formula	space group	case	theory	remark	result
tetragonal (P42/nmc) Hf0.5Zr0.5O2 with Sc on 6.25% of the cation sites and P on 6.25% of the cation sites	-	stress-free, one quasi-random Hf14Zr14Sc2P2O64 cell	HSE06 on r2SCAN+rVV10 geometries	the same calculation in r2SCAN+rVV10 missed its lab check; the tetragonal cell is distorted, and is tetragonal only on average	energy relative to the polar Pca21 phase -92.6 meV per formula unit
O vacancy near the interface of SiO2 on Si0.5Ge0.5(001) at the in-plane lattice constant of Si	-	interface 1, depth 5.6 Å into a-SiO2, 2 silicon neighbors	TASK	one site in one model; shallow levels aren't counted	stable charge across the gap of Si0.5Ge0.5 0.00 e
LaCl3(10-10)	-	ligand transfer Cl* + H(Me2amd) → Me2amd* + HCl (Me2amd = N,N'-dimethylacetamidinate), which hands Me2amd to a top La atom (originally bonded to 8 Cl), simulation cell with a 1.96 nm² cross-section parallel to the surface	r2SCAN+rVV10	-	zero-point correction to the activation barrier (from the adsorbed state) -0.20 eV; zero-point correction to the transition-state energy (relative to the separated reactants) -0.10 eV; zero-point correction to the adsorption energy before reaction 0.1 eV; zero-point correction to the reaction energy (from the separated reactants to the separated products) -0.12 eV
gaseous NMe2	-	name: dimethylaminyl radical	ωB97M-V//ωB97X-D3(BJ)	not checked against measurements	adiabatic ionization energy (the cation is rearranged) 5.76 eV
gas-phase dissociation La(NH2)(OiPr)2⁻ → La(OiPr)2 + NH2⁻	-	-	ωB97M-V//ωB97X-D3(BJ)	not checked against measurements	dissociation energy at 0 K 3.57 eV
OH-covered monoclinic HfO2(-111) (2.3 terminal OH nm⁻², 2.3 bridging OH nm⁻²)	-	band of the antisymmetric Hf-O stretch of O bonded to three Hf and Si (mixed with the skeletal bend at Si bonded to three Cl and two O; one mode per cell) at the reacting site after the step O-H* + SiCl4 → O-SiCl3* + HCl, cell covering 1.3 square nanometres	r2SCAN+rVV10	the product may have lower forms	mean length of the stretching bonds 2.297 Å; Cartesian force constant between the bond's two atoms (along the bond) 0.0 eV/Å²
amorphous In-Ga-Zn oxide (In:Ga:Zn = 5:1:6)	-	H atom (of a hydroxyl; nearest O at 0.979 and 1.76 Å; its O has Zn at 1.98 Å (which has 4 O), Zn at 2.15 Å (4 O), In at 2.16 Å (5 O)) at interstitial H (charge -1; as a hydroxyl; nearest metals Zn at 2.3 Å, Zn at 2.4 Å, Zn at 2.5 Å, In at 2.9 Å and Zn at 2.9 Å)	LAK on r2SCAN geometries	such values missed their lab check, which had only other elements; a learned potential made the glass; it may ionize in a larger cell; metals trap two of the electrons, and in HSE06 such forms are almost never as stable as charge +1; includes a lasting rearrangement of the glass	quadrupole coupling C_Q of ²H 0.250 MHz; field-gradient asymmetry η 0.03
HfZrO4	Pc	Rh on Hf's site, net spin 2 μB at charge +1 and 1 μB at charge 0	HSE06	the host also self-traps holes; from an extrapolated curve; such barriers missed their lab check, and real ones can be far lower	classical capture barrier from the configuration-coordinate curves (hole capture at charge 0) 0.01 eV
aqueous conversion of [TiF(OH)3(H2O)2]⁻ (distorted octahedral, doublet) to [TiF(OH)3]⁻ (tetrahedral, doublet)	-	balanced with H2O(l)	PBE0-D3(BJ)/SMD//B3LYP-D4 with no outer waters	not checked against measurements	standard Gibbs energy change at 25 °C -7.4 kJ/mol
Cd-doped AlSb (F-43m, 2.7×10²⁰ cm⁻³, 1.56% of Al sites substituted)	-	non-SOC calculation, ordered array of charge-neutral dopants, undoped r2SCAN+rVV10 cell parameters	TASK on r2SCAN geometries	not checked against measurements	number of free holes per dopant 1
hydroxylated (001) surface of anatase TiO2, bearing 4.7 terminal OH groups per square nanometre	-	reaction OH* + HCOOH → O2CH* + H2O (surface group's replacement), cell cross-section 1.28 nm² parallel to the surface	r2SCAN+rVV10	the saddle covers only a later part of the step	Bader charge of the reacting Ti atom at the transition state 2.31 e; Bader charge of the reacting H atom at the transition state 0.65 e
InN (space group P63mc) with 1.39% Te occupancy of the N sites (4.5×10²⁰ Te atoms per cm³)	-	non-SOC calculation, ordered array of neutral impurities, host at its undoped r2SCAN lattice constants	TASK on r2SCAN geometries	not checked against measurements	Fermi level above the conduction band edge (undoped host with as many electrons in jellium) 1.181 eV
3.0×10²¹ cm⁻³ Mn-doped SiC (polytype 4H, P63mc, Si-site dopant fraction 6.25%)	-	ordered neutral k-site dopants, 4 C neighbors, undoped-host lattice (r2SCAN), site sym. 3m, w/o SOC	LAK on r2SCAN geometries	not checked against measurements; another form is close in energy, and other methods may prefer it	theoretical mean energy of the second-lowest majority-spin Mn d level in the gap (above the valence band edge) 2.05 eV; theoretical bottom of the second-lowest majority-spin Mn d level in the gap (above the valence band edge) 1.87 eV; theoretical top of the second-lowest majority-spin Mn d level in the gap (above the valence band edge) 2.32 eV; filling of the second-lowest majority-spin Mn d level in the gap 0.0 %; share on Mn of the second-lowest majority-spin Mn d level in the gap 46 %
rearranged form of amorphous Si3N4 with NH2 and NH	-	one impact of a neutral 25 eV He atom, incident along the normal, on a line that passes 1.12 Å from N 4.2 Å below the top and 0.41 Å from Si 5.2 Å below the top, slab at 0 K, at the moment of the greatest force on the projectile	r2SCAN	not checked against measurements; the pseudopotentials make the closest collision's repulsion too low; one trajectory, not a mean; a learned potential made the glass	potential energy (relative to the slab at rest and the projectile far away) 13.87 eV
monoclinic O2Zr	-	cobalt interstitial (Co_i), at the global minimum of its migration energy profile	PBEsol	a rival form or path lies close; not checked against measurements	relaxation volume (charge +2, Fermi level at the valence band top) 4.8 Å³; relaxation volume (charge +2, Fermi level at the conduction band bottom) 6.8 Å³
vacant Si site near the boundary between Si2N2O and a Si(001) substrate	-	Δz = 0.9 Å into Si from interface 1, bonded to 2 N, 2 Si	HISS	one site in one model; one charge is only metastable; a nearby site is lower; a lower state of another sort isn't counted; includes a wider rearrangement of the stack; the carrier is trapped on other atoms nearby; its rebonding leaves an atom further out short of a bond; the same calculation in HSE06 missed its lab check	transition level above valence band of Si (-1/-2) 1.61 eV
Rh(C2H4)2Cp adsorbed on Rh(100)	-	-	rev-vdW-DF2	an adsorbate's ring lies on the surface, and has nearly left its metal; some starts fell apart, so it may be short-lived	shortest bond from adsorbate Rh to surface Rh 2.60 Å; shortest bond from adsorbate C to surface Rh 2.11 Å; shortest bond from adsorbate H to surface Rh 1.88 Å; longest Rh-C bond length within the adsorbate 2.27 Å; longest C-C bond length within the adsorbate 1.49 Å; longest C-H bond length within the adsorbate 1.16 Å
the reaction Si2H6* → SiH3SiH2* + H* on Si-terminated MnP-type RhSi(011) (axes b < a < c) precovered with 12.6 Si per nm²	-	1.58 nm² cell	harmonic transition-state theory on optB88-vdW//rev-vdW-DF2	the same calculation in rev-vdW-DF2 missed its lab check on clean surfaces' barriers; the search may have missed a lower arrangement of the layer	log10 of the forward rate constant in s⁻¹ (200 °C) 7.9; log10 of the forward rate constant in s⁻¹ (300 °C) 8.5; log10 of the forward rate constant in s⁻¹ (400 °C) 8.9; log10 of the backward rate constant in s⁻¹ (300 °C, per site at unit coverages) 2.8; log10 of the reaction probability per collision from the gas (300 °C) -2.2
amorphous In-Ga-Zn oxide (In:Ga:Zn = 1:1:4)	-	O atom (bonded to 1 In and 2 Zn at 1.92 to 2.05 Å), defect-free, quenched sample 6	LAK on r2SCAN geometries	such values missed their lab check; a learned potential made the glass; the sign means little, as η is near 1	quadrupole coupling C_Q of ¹⁷O -4.35 MHz
O_i defect in amorphous In-Ga oxide, cation ratio In:Ga = 1:5	-	mean over 5 sites with 3 Ga around the defect's anion, Fermi level at the conduction band minimum, against ½O2	HSE06	a learned potential made the glass; not checked against measurements, and a related check on crystals missed	formation energy (charge -2) -1.74 eV
beta-Ga2O3	-	substitutional phosphorus on the oxygen site (P_O), O sublattice position coordinated by 3 Ga atoms, mean separation 1.91 Å, total spin magnetization 1 μB (charge state 0), 0 μB (charge state -1)	HISS	one charge is never the lowest (negative U); this method missed its lab check	transition level above valence band (0/-1) 3.51 eV; transition level below conduction band (0/-1) 1.88 eV
Ru2Al3	I4/mmm	Pd migration by the vacancy mechanism, starting from Pd on Al's site and a vacancy of Al, whose lowest pair has Pd moved to Ru's site	RPBE on r2SCAN geometries	the same calculation in r2SCAN missed its lab check; an upper bound	activation energy of diffusion at a fixed vacancy concentration 0.74 eV
tetragonal IrO2	No. 136	rutile structure, shear on the (110) plane in the [001] direction, remaining stresses relaxed to zero	r2SCAN	-	distance between the Ir-O neighbours that the load stretches most (at 0% shear strain) 1.958 Å; distance between the Ir-O neighbours that the load stretches most (at 1.4% shear strain) 1.959 Å; distance between the Ir-O neighbours that the load stretches most (at 3.5% shear strain) 1.961 Å; distance between the Ir-O neighbours that the load stretches most (at 7% shear strain) 1.967 Å; distance between the Ir-O neighbours that the load stretches most (at 10.5% shear strain) 1.978 Å; distance between the Ir-O neighbours that the load stretches most (at 14% shear strain) 1.993 Å
gas-phase dissociative electron attachment e⁻ + Mo(CO)(PMe3) → Mo(PMe3)⁻ (as loosely held pieces) + CO	-	-	CCSD(T)//ωB97X-D3(BJ)	not checked against measurements; some of this molecule's thresholds have a large triples correction	thermochemical threshold energy at 0 K 1.14 eV
tetragonal N3Ta4	No. 139	diffusion of interstitial antimony, NaCl-derived structure with ordered structural vacancies	optB86b-vdW on r2SCAN geometries	not checked against measurements; a lower path may be missing	migration barrier (within the (001) plane) 4.12 eV; upper bound on the migration barrier (in all three dimensions) 5.03 eV; solution energy at the highest saddle (against bulk Sb) 11.79 eV
hexagonal Si3Ti5	No. 193	osmium diffusion by exchange with a vacancy, occupying the Ti lattice site, associated with a missing Ti atom	PBEsol on r2SCAN geometries	not checked against measurements	solute-vacancy binding energy (positive if they attract) 0.14 eV
Ga on Mo's site in amorphous MoN	-	mean over sites	PBEsol on r2SCAN geometries	not checked against measurements; a learned potential made the glass	substitution energy (against bulk Ga and bulk Mo) 1.50 eV
adsorbed Mn monomer on the p(2×2) buckled-dimer phase of clean Si(100)	-	-	HSE06+D3(BJ)//r2SCAN+rVV10	the same calculation in r2SCAN+rVV10 missed its lab check on metal adatoms; the adatom is metastable, as it's lower once it enters or rearranges the surface; D3's coefficients switch near this geometry; functionals disagree on its spin	adsorption energy from the free atom (negative if bound) -2.295 eV
indium zinc oxide (amorphous, 1 In per 1 Zn)	-	In atom (bonded to 5 O and 1 H; to 5 O without the defect; 2.02 Å from the defect) at interstitial H (charge -1; as H on metal; nearest metals Zn at 1.6 Å, In at 2.0 Å, Zn at 2.4 Å, Zn at 2.7 Å and Zn at 3.1 Å)	r2SCAN	such values missed their lab check, which had only other elements; a learned potential made the glass; usually not the lowest form at this charge; includes a lasting rearrangement of the glass	quadrupole coupling C_Q of ¹¹⁵In 241 MHz; field-gradient asymmetry η 0.50
gallium zinc oxide (amorphous, 5 Ga per 1 Zn)	-	Ga atom (neighbours O at 1.82, 1.83, 1.84 and 1.93 Å; nearest metal Ga at 3.05 Å; 2.35 Å from the defect) at an O vacancy (charge +2; the missing O was bonded to 2 Ga and 1 Zn; nearest metals Ga at 1.6 Å, Ga at 2.4 Å, Zn at 2.8 Å, Ga at 3.4 Å and Ga at 3.6 Å)	r2SCAN	not checked against measurements; a learned potential made the glass; without the cell's charged background, about 0.2 eV higher per unit of positive charge; with the core hole its sign may differ	initial-state Ga 1s binding-energy shift (relative to its element's mean in the defect-free film) 0.22 eV; initial-state Ga 1s binding-energy shift (relative to the same atom without the defect) 0.66 eV
aqueous cleavage of the Si-Si bond of SiF3-SiF3 (a cluster model of silicon) by water	-	+3 explicit H2O, pure H2O, associative	ωB97M-V/C-PCM//B3LYP-D4	this method missed its lab check; the change with temperature is unreliable	log10 of the Eyring rate per bond in s⁻¹ (80 °C, in pure water) 4.2; log10 of the Eyring rate per bond in s⁻¹ (160 °C, in pure water) 5.6
neutral Mo–O bond hydrolysis in MoO2(OH)–OMoO2OH (MoO3 cluster model) in water	-	1 M etchant, no further explicit water, hydrolysis	LC-ωPBE-D3(BJ)/SMD//B3LYP-D4	this method missed its lab check; includes the metal's uptake of water; the metal may hold too few waters; forms with a further bridge, which can be much lower, were left out	Gibbs energy of the reactant complex relative to the separated reactants (25 °C) 7.9 kJ/mol; Gibbs energy of the transition state relative to the separated reactants (Mo-O breaks, 25 °C) 35.2 kJ/mol; Gibbs energy of the product complex relative to the separated reactants (25 °C) 30.4 kJ/mol